Simulation summary

Q: What does HISS give for a (100)-oriented CaMgIn surface (space group No. 129) (d_slab = 13.3 Å) (remark: doubtful)?
A: The density of states within about 0.2 eV of the Fermi energy is 0.390 states/eV per atom.

Task: estimate the MS-B86bl result for substitutional W on the Nb site (WNb) in NbMoRu₆ (space group No. 123) (substitution level 1/4).
Answer: density of states within about 0.4 eV of the Fermi energy 0.973 states/eV per atom

Q: What does HSE06+D3 give for H₃OBr (space group No. 160)?
A: The length of lattice vector a is 5.045 Å, the cell length c is 9.297 Å, the density is 2.405 g/cc, the mean distance to the closest neighbouring atom is 1.224 Å and the average spacing between neighboring layers is 3.099 Å.
When it is measured, a = 5.058 Å (single crystal, 91 K, hexagonal axes, X-ray diffraction) and the density is 2.497 g/cm³ (single crystal, 91 K, X-ray density, X-ray diffraction).

Q: What does PBEsol give for a neutral missing Zn atom (VZn) (11-fold site) in Cu₅Zn₆ (space group No. 71) (supercell of 33 atoms, under copper-rich conditions)?
A: The ΔE_f is 1.19 eV.

Q: What does r2SCAN give for substitutional Na on the Ca site (NaCa) in ordered Sr₀.₈Ca₀.₂O (space group No. 87) (substitution level 1/4)?
A: The length of lattice vector a is 8.054 Å, the cell length c is 5.107 Å, the avg. dopant–NN distance (6 neighbors) is 2.637 Å and the lattice volume change on a per-atom basis is 0.346 %.

Task: estimate the SCAN result for Ba₆GaBiSb (space group No. 174).
Answer: density of states within about 0.4 eV of the Fermi energy 0.960 states/eV per atom

Q: What does HSE06 give for substitutional Ag on the Rh site (AgRh) (next to 6 Lu and 3 Sn) in LuRhSn (space group No. 157) (substitution level 1/9)?
A: The density of states within about 0.4 eV of the Fermi energy is 0.339 states/eV per atom.

Q: What does WC give for substitutional Zn on the Au site (ZnAu) (site 1 of 3) in La₂Au₄Al₃Si (space group No. 115) (substitution level 1/16) (remark: doubtful: it includes the strain energy of another functional's geometry)?
A: The substitution energy E_sub is 0.68 eV.